Task: estimate the mBEEF result for Pd3In in No. 221 (ε_[001] = +2%, uniaxial).
Answer: atomic volume 15.8 Å³/atom

Task: estimate the rVV10 result for SrCa2SiCl2 in No. 71 (same cell size and shape as SrPb2SiCl2) (remark: without LO-TO splitting).
Answer: highest-frequency Γ mode without LO–TO splitting 277 cm⁻¹

Task: estimate the DFT (LDA) result for ordered In0.5Al0.5Sb in No. 115 (remark: without LO-TO splitting).
Answer: highest-frequency Γ mode without LO–TO splitting 326 cm⁻¹

Q: What does HISS give for Y2CuIn in Fm-3m?
A: The frequency of the lowest Γ-point optical mode (negative values denote imaginary frequencies) is 63.67 cm⁻¹.